DFT results

An O atom (bonded to 1 In, 1 Ga and 2 Zn; 3.78 Å from the defect) at interstitial H (charge +1; as a hydroxyl; nearest metals In at 2.3 Å, Zn at 2.4 Å, Zn at 2.4 Å, Ga at 2.7 Å and In at 2.8 Å) in amorphous InGaZnO4 generated with a cooling rate of 3 K/ps was studied in r2SCAN meta-GGA (remark: not checked against measurements; a learned potential made the glass; includes a lasting rearrangement of the glass; without the cell's charged background, about 0.2 eV higher per unit of positive charge; with the core hole its sign may differ), where its initial-state ΔBE(O 1s) vs. the O mean in the defect-free film equals 0.12 eV and its initial-state contribution to the O 1s binding energy shift, referenced to the same atom with no defect present equals -0.04 eV.